DFT results

r²SCAN predicts that InAlO3 in R3 has a CBM effective mass of 0.29 m0.
GGA-PBEsol gives ordered SrBiO<sub>2</sub>Br<sub>0.5</sub>Cl<sub>0.5</sub> in Amm2 a CBM effective mass of 0.62 m0.
GFN1-xTB (tight binding) gives GeSi4 in R3m a CBM effective mass of 0.35 m0.
WC predicts that CrLa<sub>2</sub>O<sub>6</sub> in I-42m has a CBM effective mass of 1.38 m0.
PBE+D3(BJ) gives CuC5N3H4S in P21 (at 6 GPa) (remark: doubtful) a CBM effective mass of 2.37 m0.
PBE+U gives Ba<sub>2</sub>O<sub>9</sub>SrTi<sub>3</sub> in Cm (-1% biaxial strain in the (001) plane) (remark: doubtful) a CBM effective mass of 0.66 m0.
GGA-PBE predicts that O<sub>7</sub>Tl<sub>4</sub>V<sub>2</sub> in P-3m1 (+2% uniaxial strain along [1-100], other dimensions held) (remark: doubtful) has a CBM effective mass of 1.34 m0.
GGA-PBEsol gives GeO<sub>6</sub>PbTi<sub>2</sub> in P4mm (remark: doubtful) a CBM effective mass of 1.05 m0.
GGA-PBE predicts that Sr2TiSnO6 in I4/m (+1.2% biaxial strain in the (001) plane) has a CBM effective mass of 0.60 m0.
GGA-PBEsol gives TiSiO4 in F-43m (at 3 GPa) (remark: doubtful) a CBM effective mass of 3.40 m0.
LAK predicts that InN<sub>3</sub>Sc<sub>2</sub> in Immm has a CBM effective mass of 0.46 m0.
GGA-PBE predicts that NaLiB2O4 in C2 has a CBM effective mass of 0.64 m0.
GGA-PBEsol gives C<sub>2</sub>SiTi in P3m1 a CBM effective mass of 0.67 m0.
rVV10 gives Br<sub>4</sub>PbSn in P2/m (+3.6% shear strain between [010] and [001]) a CBM effective mass of 0.37 m0.
GLLB-SC gives elpasolite (AlF<sub>6</sub>K<sub>2</sub>Na) (-0.75% biaxial strain in the (111) plane) a CBM effective mass of 0.61 m0.
GGA-PBE predicts that AlTaO4 in P-4m2 (at 4 GPa) (remark: doubtful) has a CBM effective mass of 0.83 m0.